First-principles data

Within r2SCAN+rVV10, Y₃CuO₆ (P-1) is found to have a net magnetic moment of 0.00 μB/atom.
Ag₃In₃Te₄I₄ (P-4) was studied in r2SCAN+rVV10, where its net magnetic moment equals 0.00 μB/atom.
La₃Ge (Pm-3m) was studied in DFT-r2SCAN, where its net magnetic moment equals 0.00 μB/atom.
Al (Im-3m) was studied in DFT-r2SCAN, where its net magnetic moment equals 0.00 μB/atom.
Within r2SCAN+rVV10, KSrPt2P2 (P-3m1) is found to have a net magnetic moment of 0.00 μB/atom.
Na3PoTe2 (Cmcm) was studied in r2SCAN+rVV10, where its net magnetic moment equals 0.00 μB/atom.
Within r2SCAN+rVV10, Th3Si3Br2 (C2/m) is found to have a net magnetic moment of 0.00 μB/atom.
Within PBE0, CsNaLi₃Cl₅ (Pm) is found to have a net magnetic moment of 0.00 μB/atom.